Formula, Symmetry, Method, Volume [Å³ per atom]
scheelite-type BaWO4, I41/a, WC, 16.5
ordered Zr0.75Ti0.25MoGe, No. 6, PET-OMat-S (machine-learned potential), 17.2
YAgIn, No. 189, PET-OMat-S (machine-learned potential), 23.6
MgZn2Cd2HgTe6, No. 8, PET-OMat-S+D3(BJ) (machine-learned potential), 32.2
CoIn2Cu2, No. 69, MACE-MPA-0 (machine-learned potential), 16.5
TaTi3Ru4, Im-3m, r2SCAN, 14.8
Pd2CuSn4, No. 166, r2SCAN, 20.8
Ti2NbWCu2, P4mm, PET-OMat-S (machine-learned potential), 15.3
YH2Cl, No. 191, PET-MAD-S 1.6 (machine-learned potential), 16.9
Au3Sn, No. 63, r2SCAN, 20.4
MnRh6Al5, No. 65, PBEsol, 13.2
NbPt7, No. 69, PET-MAD-S 1.6 (machine-learned potential), 15.5